DFT-PBEsol predicts that orthorhombic In₂Ce₂La (space group Imm2) (-1.6% strain applied along the [100] axis) has a lattice constant a of 4.594 Å, a lattice constant b of 7.372 Å, a lattice constant c of 8.423 Å, a density of 7.554 g/cm³, a mean distance to the nearest neighbour of 2.942 Å and a shortest distance from La to its first shell of neighbours of 3.209 Å.

hybrid DFT (HSE06) gives hexagonal CoTiGe (space group P6₃mc) a formation energy of -0.4 eV per atom.

DFT (r2SCAN) gives scheelite-type NaO₄I ((001)-plane biaxial strain: +0.5%) a theoretical smallest direct gap of 2.509 eV.

PET-OMat-S (machine-learned potential) gives Sc4Ir3 (space group R-3m) (remark: without LO-TO splitting) a highest zone-center phonon frequency of 264 cm⁻¹.

PBEsol+D3(BJ) gives rhombohedral InNa₅F₈ (space group R3̄m) (initial space group C2/m) an energy relative to the R-3m structure of 0.00 meV/atom.

SCAN predicts that orthorhombic SrBa₂Ag₃AsSb₂ (space group Amm2) has a theoretical band gap of 0.0 eV.

TASK predicts that SnPbMg2Se2Te2 (space group P3m1) (-1% biaxial strain in the (0001) plane) has an onset of strong absorption (10 per μm) of 3.050 eV, a reflectance at 589 nm of 22.18 %, a refractive index at 589 nm of 2.780, an extinction coefficient at 589 nm of 0.000, a refractive index at 193 nm of 1.042 and an extinction coefficient at 193 nm of 1.578.

LAK gives tetragonal Ni₂PtCoW₂ (space group P4mm) a net magnetic moment of 0.5 μB per atom.

r²SCAN+rVV10 gives VSb3S8 (space group R-3m) (on the lattice of VSb3Se8) a net magnetic moment of 0.2 μB per atom.

SOGGA predicts that monoclinic HfAg₂Rb₂Te₄ (space group C2/m) has a volume of 30 Å³ per atom.

rev-vdW-DF2 gives monoclinic Si₅Ge₆C (space group Pm) (under an applied pressure of 1.5 GPa) a density of states within about 0.4 eV of the Fermi level of 0.075 states/eV per atom.

mBJ predicts that Sr2LuNbO6 (space group C2/m) has a theoretical smallest direct gap of 4.088 eV.